With B3PW91, we obtain for CuInSiTe4 in I-4 a calculated widest gap near the Fermi level of 2.235 eV and a calculated gap between filled and empty levels of 2.235 eV.
Calculations on a neutral Ca vacancy in CaAu3Al7 in R-3c (44-atom cell, from the pure elements) with hybrid DFT (HSE06) (remark: doubtful: it includes the strain energy of another functional's geometry) yield a defect formation energy of 3.06 eV.
With DFT (LDA), we obtain for the (100) surface plane of LaAgO in P4/nmm, #129 (thickness t = 10.0 Å) an ionization energy of 2.65 eV.
Calculations on a neutral As-on-Au antisite in LaAuAs in P3m1, #156 (27-atom supercell) with MGGAC (remark: doubtful: a reported test of magnetic order or of stability may not show what is said of it) yield a density of states within about 0.4 eV of the Fermi level of 0.381 states/eV per atom.